With SG4, we obtain for gamma-TiAl a near-Fermi-level density of states (DOS, window half-width ≈ 0.2 eV) of 0.910 states/eV per atom, a mean carrier speed at the Fermi energy of 3.689 10⁵ m/s, a Hill shear modulus of 71.10 GPa, a Young's modulus (Voigt–Reuss–Hill average) of 178.1 GPa, an elastic tensor component C11 of 205.8 GPa and an elastic tensor component C12 of 63.22 GPa. Experimentally, TiAl (L1_0 (gamma), P4/mmm) has a Young's modulus of 174.1 GPa (polycrystal, 298 K, single-phase, composition off-stoichiometric, electropolished, tensile test). Experimentally, TiAl (γ, P4/mmm) has a shear modulus of 70.1 GPa.
Calculations on Li3SbS4 [I4/mmm] (at 3 gigapascals) with HSE (remark: doubtful: the average over energy may be far from the value at the Fermi level itself, and can even change the other way) yield a near-Fermi-level density of states (DOS, window half-width ≈ 0.2 eV) of 0.230 states/eV per atom.
Calculations on La6CoSn2 [P-62m] ((0001) biaxial strain, ε = -0.75%) with AM05 yield a near-Fermi-level density of states (DOS, window half-width ≈ 0.2 eV) of 1.375 states/eV per atom.
With SCAN, we obtain for CaMnO2 [P4/mmm] (remark: not the ground state) a near-Fermi-level density of states (DOS, window half-width ≈ 0.2 eV) of 0.196 states/eV per atom, a mean carrier speed at the Fermi energy of 4.956 10⁵ m/s, a spin polarization near E_F of 8.94 % and a maximum local spin moment of 3.472 μ_B.